Computed values

formula; space group; case; theory; result
monoclinic ordered Au2PbAs0.5PSb0.5; #8; -; DFT-PBE; density of states within about 0.4 eV of the Fermi energy 0.382 states/eV per atom
Ta2VN3; P-62m; (10-11) surface, 9.6 Å film; DFT (LDA); work function 4.17 eV
tetragonal NbFeZn2(110) surface; #123; 7.7 Å thin film; DFT-PBEsol; work function 4.27 eV
rhombohedral BeGeAs2(11-20) surface; #160; 3.9 Å thin film; DFT-PBE; "nearest-neighbor distance averaged over all atoms 2.268 angstrom; film thickness measured between the outermost atomic centers 2.401 angstrom; minimum distance between any two atoms 2.202 angstrom"